{"formula": "α-quartz SiO2", "sg": "P3221", "case": "As on Si's site next to N on O's site, charge -1, spin 1/2, about C1 symmetry", "xc": "r2SCAN on HSE06 geometries", "remark": "this charge is never the stable one", "combined contribution of all arsenic atoms to the net spin magnetisation [electrons]": 0.37, "combined contribution of all nitrogen atoms to the net spin magnetisation [electrons]": 0.10, "combined contribution of all oxygen atoms to the net spin magnetisation [electrons]": 0.51, "combined contribution of all silicon atoms to the net spin magnetisation [electrons]": 0.02}
{"formula": "monoclinic HfO2", "sg": "P21/c", "case": "As on Hf's site, charge 0, spin 1/2, about C1 symmetry", "xc": "PBEsol on HSE06 geometries", "remark": "this charge is never the stable one", "combined contribution of all arsenic atoms to the net spin magnetisation [electrons]": 0.30, "combined contribution of all hafnium atoms to the net spin magnetisation [electrons]": 0.03, "combined contribution of all oxygen atoms to the net spin magnetisation [electrons]": 0.67}
{"formula": "β-silicon nitride", "case": "arsenic atom occupying a silicon lattice site, charge -2, spin 1/2, about C1 symmetry", "xc": "r2SCAN on HSE06 geometries", "remark": "this charge is never the stable one", "combined contribution of all arsenic atoms to the net spin magnetisation [electrons]": 0.55, "combined contribution of all nitrogen atoms to the net spin magnetisation [electrons]": 0.35, "combined contribution of all silicon atoms to the net spin magnetisation [electrons]": 0.09}
{"formula": "gallium(III) arsenide", "case": "nitrogen interstitial, charge 0, spin 1/2, about C2v symmetry", "xc": "PBEsol on HSE06 geometries", "combined contribution of all arsenic atoms to the net spin magnetisation [electrons]": 0.80, "combined contribution of all gallium atoms to the net spin magnetisation [electrons]": 0.13, "combined contribution of all nitrogen atoms to the net spin magnetisation [electrons]": 0.07}
{"formula": "gallium(III) nitride", "case": "arsenic atom occupying a gallium lattice site, charge +1, spin 1/2, about C3v symmetry", "xc": "PBEsol on HSE06 geometries", "remark": "this charge is never the stable one", "combined contribution of all arsenic atoms to the net spin magnetisation [electrons]": 0.19, "combined contribution of all gallium atoms to the net spin magnetisation [electrons]": 0.08, "combined contribution of all nitrogen atoms to the net spin magnetisation [electrons]": 0.73}
{"formula": "carbon", "sg": "Fd-3m", "case": "arsenic–vacancy pair, charge +1, spin 1, about D3d symmetry", "xc": "PBEsol on HSE06 geometries", "combined contribution of all arsenic atoms to the net spin magnetisation [electrons]": 0.03, "combined contribution of all carbon atoms to the net spin magnetisation [electrons]": 1.98}